Calculated properties

tetragonal hafnium oxide (P42/nmc, tetragonal), (100) slab, 7.2 Å film
functional: DFT-PBEsol
remark: doubtful: it includes the strain energy of another functional's geometry
surface energy: 1.2 J/m²

tetragonal Al5PAs4 (I-4, tetragonal), (100) slab, 8.9 Å film
functional: DFT (LDA)
remark: doubtful: it includes the strain energy of another functional's geometry
surface energy: 1.5 J/m²

hcp cadmium (P63/mmc, hexagonal), (0001) slab, 10.6 Å film
functional: RPBE
surface energy: 0.1 J/m²
experiment: Cd (phase not stated): mean surface energy 0.67 J/m² (573 K)

tetragonal AlRu2Ta (P4/mmm, tetragonal), (110) slab, 6.5 Å film
functional: DFT-PBEsol
surface energy: 2.7 J/m²

zinc selenide, (110) slab, 12.2 Å film
functional: DFT-PBEsol
surface energy: 0.4 J/m²
experiment: surface energy 0.6 J/m² ((110) face, fracture energy, fracture experiments)

monoclinic Cu2Co (C2/m, monoclinic), (110) slab, 9.4 Å film
functional: DFT-PBEsol
surface energy: 2.3 J/m²

tetragonal dicobalt boride (I4/mcm, tetragonal), (101) slab, 4.8 Å film
functional: DFT-PBE
remark: doubtful: it includes the strain energy of another functional's geometry
surface energy: 2.9 J/m²

orthorhombic Al4GaAs5 (Imm2, orthorhombic), (100) slab, 6.1 Å film
functional: MACE-MPA-0 (machine-learned potential)
surface energy: 0.6 J/m²

rhombohedral Nb4C3 (R3m, rhombohedral), (11-20) slab, 6.2 Å film
functional: MACE-MPA-0 (machine-learned potential)
surface energy: 2.6 J/m²

tetragonal Cu2Ni (I4/mmm, tetragonal), (001) slab, 21.1 Å film
functional: MEAM (force field)
surface energy: 1.4 J/m²

trigonal Sn3Se2Te (P-3m1, trigonal), (11-20) slab, 4.4 Å film
functional: DFT-PBE
surface energy: 0.1 J/m²

TaNbCN (Imm2), (100) surface, 6.0 Å film
functional: DFT-PBEsol
remark: doubtful: it includes the strain energy of another functional's geometry
surface energy: 3.1 J/m²

MnP-type palladium monosilicide (Pnma, orthorhombic), (001) slab, 9.1 Å film
functional: DFT-PBEsol
surface energy: 1.8 J/m²

NaZnF3 (Pnma), (001) surface, 8.1 Å film
functional: DFT-PBEsol
surface energy: 0.5 J/m²

GaAlSb2 (R3m), (11-20) surface, 6.5 Å film
functional: DFT-PBE
remark: doubtful: it includes the strain energy of another functional's geometry
surface energy: 0.5 J/m²

rhombohedral Li4SSe (R-3m, rhombohedral), (11-20) slab, 4.2 Å film
functional: PET-OMat-S (machine-learned potential)
surface energy: 0.4 J/m²